According to B3LYP-D4/C-PCM, the second transition state in the aqueous cleavage of the Si-H bond of SiH2(SiH3)-H (a cluster model of silicon) by F⁻ (3 further explicit waters, etchant at 1 mol/L, associative path; at this point: Si-H breaks and H transfer) has a d(Si–H) for the bond to the leaving group of 2.054 angstrom and an imaginary-mode frequency ν_i (magnitude) of 467 cm-1.
According to B3LYP-D4/C-PCM, the second transition state in the aqueous oxidation of the Si-H bond of Si(SiH3)(CH3)(OH)-H (a cluster model of silicon with carbon) by HO2⁻ (3 further explicit waters, etchant at 1 mol/L, multistep oxidation; at this point: H-O forms, Si-H breaks, O-O breaks and H transfer) has a d(Si–H) for the bond to the leaving group of 1.626 angstrom and an imaginary-mode frequency ν_i (magnitude) of 594 cm-1.